Computed values

- amorphous indium gallium zinc oxide with an atomic ratio of In:Ga:Zn = 2:3:1, In atom (bonded to 6 O; to 5 O without the defect; 3.56 Å from the defect) at an O vacancy with one H 3.4 Å away (charge -1; as H on metal; the missing O was bonded to 2 In, 1 Ga and 1 Zn; the metals nearest to the vacant site are In at 1.5 Å, In at 1.8 Å, In at 2.6 Å, In at 2.8 Å and Ga at 3.4 Å): HSE06 on r2SCAN geometries (remark: such values missed their lab check, which had only other elements; a learned potential made the glass; metals trap two of the electrons, and in HSE06 such forms are almost never as stable as charge +1) ¹¹⁵In quadrupole coupling C_Q (eQV_zz/h) 179 MHz
- amorphous indium gallium zinc oxide with an atomic ratio of In:Ga:Zn = 3:2:1, In atom (with a share of the trapped electrons; neighbours O at 2.21, 2.29, 2.35, 2.39 and 2.44 Å; nearest metal In at 3.02 Å; 3.25 Å from the defect) at an O vacancy holding one H (charge -1; as H on metal; the missing O was bonded to 2 In, 1 Ga and 1 Zn; nearest metals Zn at 1.8 Å, Ga at 2.0 Å, In at 2.2 Å, In at 2.6 Å and In at 3.3 Å): DFT-r2SCAN (remark: such values missed their lab check, which had only other elements; a learned potential made the glass; it may ionize in a larger cell; metals trap two of the electrons, and in HSE06 such forms are almost never as stable as charge +1; includes a lasting rearrangement of the glass) ¹¹⁵In quadrupole coupling C_Q (eQV_zz/h) -239 MHz, quadrupolar asymmetry parameter η_Q 0.81
- amorphous In-Ga-Zn oxide (In:Ga:Zn = 1:4:1), In atom (with a share of the trapped electrons; neighbours O at 2.16, 2.20 and 2.28 Å; nearest metal Ga at 2.83 Å; 2.54 Å from the defect) at interstitial H (charge -1; as a hydroxyl; nearest metals Ga at 2.4 Å, Ga at 2.5 Å, In at 2.5 Å, Ga at 3.3 Å and Ga at 3.5 Å): DFT-r2SCAN (remark: such values missed their lab check, which had only other elements; a learned potential made the glass; the structure isn't a minimum in HSE06; metals trap two of the electrons, and in HSE06 such forms are almost never as stable as charge +1; includes a lasting rearrangement of the glass) ¹¹⁵In quadrupole coupling C_Q (eQV_zz/h) -252 MHz, quadrupolar asymmetry parameter η_Q 0.47
- amorphous oxide of In and Zn in the atomic ratio 5:1, In atom (with a share of the trapped electrons; neighbours O at 2.05, 2.06 and 2.43 Å; nearest metal In at 2.91 Å; 2.26 Å from the defect) at an O vacancy (charge 0; the missing O was bonded to 3 In; nearest metals In at 2.3 Å, In at 2.3 Å, In at 2.4 Å, In at 2.8 Å and In at 3.2 Å): HSE06 on r2SCAN geometries (remark: such values missed their lab check, which had only other elements; a learned potential made the glass) ¹¹⁵In quadrupole coupling C_Q (eQV_zz/h) 478 MHz, quadrupolar asymmetry parameter η_Q 0.20
- glassy In2O3, In atom (bonded to 4 O; 2.78 Å from the defect) at interstitial H (charge -1; as H on metal; nearest metals In at 1.9 Å, In at 2.8 Å, In at 2.8 Å, In at 3.1 Å and In at 3.5 Å): HSE06 on r2SCAN geometries (remark: such values missed their lab check, which had only other elements; a learned potential made the glass; usually not the lowest form at this charge; the sign means little, as η is near 1) ¹¹⁵In quadrupole coupling C_Q (eQV_zz/h) -305 MHz
- amorphous oxide of In and Ga in the atomic ratio 2:1, In atom (with a share of the trapped electrons; neighbours O at 2.12, 2.20 and 2.26 Å; nearest metal Ga at 2.88 Å; 1.81 Å from the defect) at an O vacancy (charge 0; the missing O was bonded to 2 In and 2 Ga; nearest metals In at 1.8 Å, Ga at 1.8 Å, In at 2.1 Å, Ga at 2.3 Å and Ga at 3.7 Å): DFT-r2SCAN (remark: such values missed their lab check, which had only other elements; a learned potential made the glass) ¹¹⁵In quadrupole coupling C_Q (eQV_zz/h) -339 MHz, quadrupolar asymmetry parameter η_Q 0.78
- amorphous oxide of In and Ga in the atomic ratio 1:5, In atom (bonded to 7 O; to 6 O without the defect; 3.41 Å from the defect) at an O vacancy with two H 3.9 and 4.1 Å away (charge 0; as two H on metals; the missing O was bonded to 3 Ga; the metals nearest to the vacant site are Ga at 2.1 Å, Ga at 2.1 Å, Ga at 2.8 Å, Ga at 2.9 Å and Ga at 2.9 Å): HSE06 on r2SCAN geometries (remark: such values missed their lab check, which had only other elements; a learned potential made the glass; includes a lasting rearrangement of the glass; the sign means little, as η is near 1) ¹¹⁵In quadrupole coupling C_Q (eQV_zz/h) 195 MHz
- amorphous indium gallium zinc oxide with an atomic ratio of In:Ga:Zn = 2:1:3, In atom (bonded to 5 O; 2.32 Å from the defect) at interstitial H (charge -1; as a hydroxyl; nearest metals In at 2.3 Å, In at 2.5 Å, Zn at 2.5 Å, Zn at 2.6 Å and Zn at 2.7 Å): HSE06 on r2SCAN geometries (remark: such values missed their lab check, which had only other elements; a learned potential made the glass; metals trap two of the electrons, and in HSE06 such forms are almost never as stable as charge +1) ¹¹⁵In quadrupole coupling C_Q (eQV_zz/h) 134 MHz
- amorphous oxide of In and Zn in the atomic ratio 2:1, In atom (bonded to 5 O; 3.17 Å from the defect) at interstitial H (charge -1; as a hydroxyl; nearest metals In at 2.6 Å, In at 2.8 Å, In at 2.8 Å, In at 2.8 Å and In at 3.2 Å): LAK on r2SCAN geometries (remark: such values missed their lab check, which had only other elements; a learned potential made the glass; it may ionize in a larger cell; metals trap two of the electrons, and in HSE06 such forms are almost never as stable as charge +1; includes a lasting rearrangement of the glass) ¹¹⁵In quadrupole coupling C_Q (eQV_zz/h) 168 MHz
- amorphous In-Ga oxide (In:Ga = 1:2), In atom (bonded to 6 O; 3.90 Å from the defect) at an O vacancy (charge +2; the missing O was bonded to 2 Ga; nearest metals Ga at 1.9 Å, Ga at 2.7 Å, Ga at 2.8 Å, In at 2.8 Å and Ga at 3.1 Å): HSE06 on r2SCAN geometries (remark: such values missed their lab check, which had only other elements; a learned potential made the glass) ¹¹⁵In quadrupole coupling C_Q (eQV_zz/h) 168 MHz
- amorphous In-Ga-Zn oxide (In:Ga:Zn = 1:1:4), In atom (with a share of the trapped electrons; neighbours O at 2.04, 2.10 and 2.30 Å; nearest metal Zn at 2.73 Å; 1.82 Å from the defect) at an O vacancy holding one H (charge -1; as H on metal; the missing O was bonded to 1 In and 2 Zn; nearest metals Zn at 1.6 Å, Zn at 1.8 Å, In at 1.8 Å, In at 2.8 Å and Zn at 2.8 Å): HSE06 on r2SCAN geometries (remark: such values missed their lab check, which had only other elements; a learned potential made the glass; metals trap two of the electrons, and in HSE06 such forms are almost never as stable as charge +1) ¹¹⁵In quadrupole coupling C_Q (eQV_zz/h) 333 MHz, quadrupolar asymmetry parameter η_Q 0.81
- amorphous In-Ga oxide (In:Ga = 1:1), In atom (neighbours O at 2.05, 2.10, 2.18, 2.25 and 2.30 Å; nearest metal Ga at 3.29 Å; 3.49 Å from the defect) at an O vacancy (charge +2; the missing O was bonded to 3 Ga; nearest metals Ga at 2.2 Å, Ga at 2.2 Å, Ga at 2.8 Å, Ga at 2.9 Å and Ga at 3.5 Å): HSE06 on r2SCAN geometries (remark: such values missed their lab check, which had only other elements; a learned potential made the glass) ¹¹⁵In quadrupole coupling C_Q (eQV_zz/h) 161 MHz, quadrupolar asymmetry parameter η_Q 0.37
- amorphous indium gallium zinc oxide with an atomic ratio of In:Ga:Zn = 2:1:2, In atom (bonded to 6 O at 2.10 to 2.33 Å), defect-free, quenched sample 7: HSE06 on r2SCAN geometries (remark: such values missed their lab check, which had only other elements; a learned potential made the glass) ¹¹⁵In quadrupole coupling C_Q (eQV_zz/h) -229 MHz
- amorphous indium gallium zinc oxide with an atomic ratio of In:Ga:Zn = 3:1:2, In atom (bonded to 5 O; to 6 O without the defect; 2.28 Å from the defect) at an O vacancy (charge +2; the missing O was bonded to 2 In and 1 Zn; nearest metals Zn at 2.2 Å, In at 2.3 Å, In at 2.4 Å, Zn at 2.7 Å and In at 3.0 Å): LAK on r2SCAN geometries (remark: such values missed their lab check, which had only other elements; a learned potential made the glass; includes a lasting rearrangement of the glass; the sign means little, as η is near 1) ¹¹⁵In quadrupole coupling C_Q (eQV_zz/h) -147 MHz
- amorphous In-Ga-Zn oxide (In:Ga:Zn = 10:1:1), In atom (bonded to 6 O; 3.60 Å from the defect) at an O vacancy (charge 0; the missing O was bonded to 2 Ga and 1 Zn; nearest metals Ga at 1.5 Å, Ga at 1.7 Å, Zn at 2.1 Å, Ga at 3.2 Å and In at 3.5 Å): LAK on r2SCAN geometries (remark: such values missed their lab check, which had only other elements; a learned potential made the glass; it may ionize in a larger cell; the sign means little, as η is near 1) ¹¹⁵In quadrupole coupling C_Q (eQV_zz/h) -172 MHz
- amorphous In-Ga-Zn oxide (In:Ga:Zn = 4:1:1), In atom (with a share of the trapped electrons; neighbours O at 2.05, 2.09, 2.41 and 2.50 Å; nearest metal In at 2.86 Å; 4.44 Å from the defect) at interstitial H (charge -1; as a hydroxyl; nearest metals Zn at 2.4 Å, In at 2.6 Å, In at 2.7 Å, In at 3.0 Å and In at 3.3 Å): LAK on r2SCAN geometries (remark: such values missed their lab check, which had only other elements; a learned potential made the glass; metals trap two of the electrons, and in HSE06 such forms are almost never as stable as charge +1; includes a lasting rearrangement of the glass; the sign means little, as η is near 1) ¹¹⁵In quadrupole coupling C_Q (eQV_zz/h) -400 MHz, quadrupolar asymmetry parameter η_Q 0.96
- amorphous oxide of In and Zn in the atomic ratio 1:2, In atom (bonded to 6 O; 2.25 Å from the defect) at an O vacancy with two H 4.1 and 4.2 Å away (charge 0; as two H on metals; the missing O was bonded to 4 In; the metals nearest to the vacant site are In at 2.3 Å, In at 2.6 Å, In at 2.6 Å, In at 2.8 Å and Zn at 3.0 Å): LAK on r2SCAN geometries (remark: such values missed their lab check, which had only other elements; a learned potential made the glass) ¹¹⁵In quadrupole coupling C_Q (eQV_zz/h) -130 MHz
- amorphous oxide of In and Zn in the atomic ratio 1:1, In atom (bonded to 5 O at 2.06 to 2.17 Å), defect-free, quenched sample 5: DFT-r2SCAN (remark: such values missed their lab check, which had only other elements; a learned potential made the glass) ¹¹⁵In quadrupole coupling C_Q (eQV_zz/h) -71 MHz, quadrupolar asymmetry parameter η_Q 0.50
- amorphous In-Ga-Zn oxide (In:Ga:Zn = 3:1:1), In atom (bonded to 6 O at 2.08 to 2.50 Å), defect-free, quenched sample 6: DFT-r2SCAN (remark: such values missed their lab check, which had only other elements; a learned potential made the glass) ¹¹⁵In quadrupole coupling C_Q (eQV_zz/h) -183 MHz, quadrupolar asymmetry parameter η_Q 0.39
- amorphous oxide of In and Ga in the atomic ratio 3:1, In atom (bonded to 6 O at 2.08 to 2.34 Å), defect-free, quenched sample 6: DFT-r2SCAN (remark: such values missed their lab check, which had only other elements; a learned potential made the glass) ¹¹⁵In quadrupole coupling C_Q (eQV_zz/h) 115 MHz, quadrupolar asymmetry parameter η_Q 0.75
- amorphous In-Zn oxide (In:Zn = 1:5), In atom (bonded to 6 O at 2.16 to 2.31 Å), defect-free, quenched sample 3: DFT-r2SCAN (remark: such values missed their lab check, which had only other elements; a learned potential made the glass) ¹¹⁵In quadrupole coupling C_Q (eQV_zz/h) 170 MHz, quadrupolar asymmetry parameter η_Q 0.72
- glassy InGaZnO4, In atom (bonded to 5 O; to 6 O without the defect; 2.05 Å from the defect) at an O vacancy holding one H (charge -1; as H on metal; the missing O was bonded to 3 In and 1 Zn; nearest metals In at 2.1 Å, In at 2.1 Å, In at 2.4 Å, Zn at 2.4 Å and Zn at 3.0 Å): DFT-r2SCAN (remark: such values missed their lab check, which had only other elements; a learned potential made the glass; it may ionize in a larger cell; metals trap two of the electrons, and in HSE06 such forms are almost never as stable as charge +1) ¹¹⁵In quadrupole coupling C_Q (eQV_zz/h) 188 MHz, quadrupolar asymmetry parameter η_Q 0.14
- amorphous indium gallium zinc oxide with an atomic ratio of In:Ga:Zn = 1:3:6, In atom (bonded to 5 O at 2.07 to 2.34 Å), defect-free, quenched sample 7: DFT-r2SCAN (remark: such values missed their lab check, which had only other elements; a learned potential made the glass) ¹¹⁵In quadrupole coupling C_Q (eQV_zz/h) 219 MHz, quadrupolar asymmetry parameter η_Q 0.39
- amorphous oxide of In and Zn in the atomic ratio 1:3, In atom (bonded to 5 O at 2.06 to 2.28 Å), defect-free, quenched sample 5: DFT-r2SCAN (remark: such values missed their lab check, which had only other elements; a learned potential made the glass) ¹¹⁵In quadrupole coupling C_Q (eQV_zz/h) -226 MHz, quadrupolar asymmetry parameter η_Q 0.36